TeSe2 in P2/c, temperature: 300, bands: hse06, carriers: holes, doping: 19 by perturbation theory (r²SCAN) → optical dielectric constant (AMSET input) 8.9
Y2SrTe4 in P2/m by perturbation theory (r²SCAN) → optical dielectric constant (AMSET input) 6.8
AuZnCuSiTe4 in I-4, temperature: 600, bands: hse06, carriers: holes, doping: 19 by perturbation theory (r²SCAN) → optical dielectric constant (AMSET input) 12.3
SnPt4Ge3Te4 in R3, temperature: 300, bands: hse06, carriers: holes, doping: 19 by perturbation theory (r²SCAN) → optical dielectric constant (AMSET input) 26.8
mercury(II) sulfide (HgS) in C2/c, temperature: 900, bands: hse06, carriers: electrons, doping: 19 by perturbation theory (r²SCAN) → optical dielectric constant (AMSET input) 7.2
Ga2Te5 in P21/c by perturbation theory (r²SCAN) → optical dielectric constant (AMSET input) 13.6
Ge2SeS in Pmc21 by perturbation theory (r²SCAN) → optical dielectric constant (AMSET input) 11.8
Cu2Sr5O8 in I4/mmm by perturbation theory (r²SCAN+U) → optical dielectric constant (AMSET input) 4.6